Calculated properties

CaAlSn (space group Pnma, no. 62) / r²SCAN / interband ε2 (3 eV): 17 / interband ε2 (5 eV): 5.5
Sn3AsTeSe (space group P21/m, no. 11) / r2SCAN+rVV10 / interband ε2 (0.5 eV): 35 / interband ε2 (0.75 eV): 18 / interband ε2 (1 eV): 14 / interband ε2 (1.25 eV): 16 / interband ε2 (1.5 eV): 25 / interband ε2 (2 eV): 33
Hf5S8 (space group R-3m, no. 166) / r²SCAN / interband ε2 (3 eV): 10 / interband ε2 (5 eV): 4.7
Ba2MgGa3Ge4 (space group P-4m2, no. 115) / r²SCAN / interband ε2 (3 eV): 21 / interband ε2 (5 eV): 6.6
Rh2AuSi (space group P4/mmm, no. 123) / r²SCAN / interband ε2 (3 eV): 10 / interband ε2 (5 eV): 7.1
HfTiGe (space group P-62m, no. 189) / r²SCAN / interband ε2 (0.5 eV): 51 / interband ε2 (0.75 eV): 30 / interband ε2 (1 eV): 26 / interband ε2 (1.25 eV): 32 / interband ε2 (1.5 eV): 37 / interband ε2 (2 eV): 20
AuSn3Te2 (space group I4/mmm, no. 139) / r2SCAN+rVV10 / interband ε2 (3 eV): 12 / interband ε2 (5 eV): 4.5
FeBe4Al (space group F-43m, no. 216) / r²SCAN / interband ε2 (0.5 eV): 45 / interband ε2 (0.75 eV): 26 / interband ε2 (1 eV): 16 / interband ε2 (1.25 eV): 14 / interband ε2 (1.5 eV): 12 / interband ε2 (2 eV): 24
YCoIr (space group Imma, no. 74) / r²SCAN / interband ε2 (0.5 eV): 51 / interband ε2 (0.75 eV): 47 / interband ε2 (1 eV): 46 / interband ε2 (1.25 eV): 36 / interband ε2 (1.5 eV): 30 / interband ε2 (2 eV): 24
Y5Sb4Te (space group Immm, no. 71) / r2SCAN+rVV10 / interband ε2 (0.5 eV): 2.2 / interband ε2 (0.75 eV): 0.83 / interband ε2 (1 eV): 1.3 / interband ε2 (1.25 eV): 5.4 / interband ε2 (1.5 eV): 6.7 / interband ε2 (2 eV): 9.9
Y8CTe3Se3 (space group R-3m, no. 166) / r2SCAN+rVV10 / interband ε2 (0.5 eV): 14 / interband ε2 (0.75 eV): 28 / interband ε2 (1 eV): 22 / interband ε2 (1.25 eV): 18 / interband ε2 (1.5 eV): 14 / interband ε2 (2 eV): 8.4
Hf3ZrCu2 (space group P4mm, no. 99) / r²SCAN / interband ε2 (0.5 eV): 65 / interband ε2 (0.75 eV): 45 / interband ε2 (1 eV): 38 / interband ε2 (1.25 eV): 31 / interband ε2 (1.5 eV): 27 / interband ε2 (2 eV): 19
Ca2Cu2Zn (space group C2/c, no. 15) / r²SCAN / interband ε2 (3 eV): 4.4 / interband ε2 (5 eV): 4.1
La3ZnO (space group Cmcm, no. 63) / r2SCAN+rVV10 / interband ε2 (0.5 eV): 65 / interband ε2 (0.75 eV): 47 / interband ε2 (1 eV): 46 / interband ε2 (1.25 eV): 37 / interband ε2 (1.5 eV): 29 / interband ε2 (2 eV): 16
Y3Ru2Ge3 (space group Cmcm) / r²SCAN / interband ε2 (3 eV): 13 / interband ε2 (5 eV): 8.7
Ni5RhZn4 (space group P4/mmm, no. 123) / r²SCAN / interband ε2 (3 eV): 8.7 / interband ε2 (5 eV): 7.4
VIr4Ga3 (space group I4/mmm) / r²SCAN / interband ε2 (3 eV): 20 / interband ε2 (5 eV): 8.7
MoPd2Au2 (space group P-3m1, no. 164) / r²SCAN / interband ε2 (0.5 eV): 70 / interband ε2 (0.75 eV): 50 / interband ε2 (1 eV): 47 / interband ε2 (1.25 eV): 32 / interband ε2 (1.5 eV): 26 / interband ε2 (2 eV): 19
ZrPd7Sb2 (space group I4/mmm, no. 139) / r²SCAN / interband ε2 (0.5 eV): 43 / interband ε2 (0.75 eV): 41 / interband ε2 (1 eV): 50 / interband ε2 (1.25 eV): 26 / interband ε2 (1.5 eV): 24 / interband ε2 (2 eV): 31
Nb6RuAu (space group Pm-3, no. 200) / r²SCAN / interband ε2 (3 eV): 19 / interband ε2 (5 eV): 11
Y3ZnGa3Ge2 (space group P-62m) / r²SCAN / interband ε2 (0.5 eV): 33 / interband ε2 (0.75 eV): 24 / interband ε2 (1 eV): 50 / interband ε2 (1.25 eV): 43 / interband ε2 (1.5 eV): 40 / interband ε2 (2 eV): 24
Ca3Ni2Si3 (space group Cmcm, no. 63) / r²SCAN / interband ε2 (3 eV): 8.3 / interband ε2 (5 eV): 6.0
Co4Rh3 (space group I4/mmm) / r²SCAN / interband ε2 (3 eV): 16 / interband ε2 (5 eV): 5.1
SrAgZn (space group Imm2, no. 44) / r²SCAN / interband ε2 (3 eV): 4.2 / interband ε2 (5 eV): 3.2